Simulation summary

Task: estimate the transition-state theory on r²SCAN+rVV10 result for an isolated Ir adatom at an Al-alloyed B-type step edge on Ir(111) (Al in alternate edge sites) (remark: this method missed its lab check on barriers; the adatom is metastable, as it's lower once it enters or rearranges the surface; the program warned about an electronic state; the added element's arrangement is assumed; the prefactor is assumed, and may be tenfold off; only a scale, as the barrier is under 3 kT).
Answer: exchange-mediated step-descent rate per path, 400 °C 1.2e+11 s⁻¹

Task: estimate the transition-state theory on r²SCAN+rVV10 with PBEsol's prefactor result for one adsorbed zinc atom at a step with a triangular microfacet (B type) on the (0001) surface of hafnium (remark: this method missed its lab check on barriers; the slab's magnetism may be an artefact; the prefactor is assumed, and may be tenfold off).
Answer: exchange-mediated step-descent rate per path, 25 °C 14 s⁻¹, exchange-mediated step-descent rate per path, 100 °C 2600 s⁻¹, exchange-mediated step-descent rate per path, 250 °C 950000 s⁻¹ and exchange-mediated step-descent rate per path, 400 °C 2.5e+07 s⁻¹